DFT results

Formula, Space group, System, Functional, Néel temperature by the fit to orders [K]
LiSr3OsO6, "R-3c, #167", transition: Néel, "r2SCAN fit to orders, Monte Carlo", 98
Mo2O3, R-3c, transition: Néel, "r2SCAN+U fit to orders, Monte Carlo", 773